formula  symmetry  case  method  E_g (HSE06) of the input bands [eV]
CdZnSbAs  No. 19  temperature: 600, bands: hse06, carriers: holes, doping: 19  r2SCAN's bands fitted to HSE06's (without spin-orbit coupling)  0.60
chalcopyrite InGaP2  I-42d  temperature: 300, bands: hse06, carriers: holes, doping: 19  r2SCAN's bands fitted to HSE06's (without spin-orbit coupling)  2.04